With r2SCAN+rVV10, we obtain for the reaction MoF6 → MoF5* + F* (dissociative adsorption) on bare Cu(111) facet (0.88 nm² cell) (remark: its electronic state is in doubt) a transition-state Bader charge of the reacting Mo atom of 2.41 e and a transition-state Bader charge of the reacting F atom of -0.71 e.